{"formula": "L10 AuPd", "case": "(110) face, 8.0 Å thick layer", "xc": "GGA-PBE", "calculated band gap [eV]": 0.00}
{"formula": "zinc-blende gallium(III) arsenide", "sg": "F-43m, #216", "case": "(110) face, 4.1 Å thick layer", "xc": "DFT-LDA", "calculated band gap [eV]": 1.47, "experimental value": "bulk GaAs (F-43m): band gap = 1.42 eV (300 K, bulk)"}